DFT results

DFT-r2SCAN predicts that Ba₃Tm₄O₉ (space group R3) has a bulk modulus of 121 GPa.

DFT-r2SCAN predicts that NiPtF6 (space group R-3) has a bulk modulus of 51 GPa.